Simulation summary

[r2SCAN] Cu3Au4Pt (Pmmm, orthorhombic), lattice fixed to that of NiAu4Cu3: Θ_D (elastic) = 185.1 K
[PBEsol] Cu3NiAl6 (Amm2): formation enthalpy = -0.2 eV/atom